First-principles data

At the r²SCAN+rVV10 level, initially bare Ir(111), after adsorbing 5.2 Cl per nm² (0.76 nm² cell) (remark: from a provisional projection) shows a mean Cl-Ir ICOHP (added Cl bonded to 3 Ir, in an fcc hollow) of -1.64 eV and a mean Cl-Ir bond order ICOBI (added Cl bonded to 3 Ir, in an fcc hollow) of 0.24.